Within rev-vdW-DF2//r2SCAN+rVV10, the reaction O-HfCl3* + HCOOH → O-HfCl2(O2CH)* + HCl (co-reactant's ligand exchange; following O-H* + HfCl4 → O-HfCl3* + HCl; the grafted Hf is bonded to one O and one OH of the surface) on α-cristobalite SiO2(101) surface with a single-silanol density of 4.9 nm⁻² (1.63 nm² cell) (remark: not checked against measurements) is found to have an adsorption energy prior to reaction, negative for binding of -0.95 eV, a ΔE_rxn from the separated reactants to the separated products of 0.05 eV, a reaction energy for the lowest-energy site found, between separated reactants and separated products of -0.11 eV, an E(adsorbed products) − E(separated reactants), before desorption of -0.15 eV and an energy required to desorb the gaseous product of 0.20 eV.
The reaction B-O + H2O → B-OH + H-O of one molecule with one B-O bond in borophosphosilicate glass with three B and two P to 14 Si (modelled as Si28B6P4O75) (at one 1.36 Å bond picked for a low transition state, with the attacked B bonded to 3 O, and the leaving O to 1 B and 1 Si at an angle of 160° to the bond, before the molecule comes) was studied in r2SCAN+rVV10 (remark: the glass is a bond-switching model), where its net Bader charge of the boron atom under attack equals 2.44 e and its Bader charge on the leaving O atom equals -1.64 e.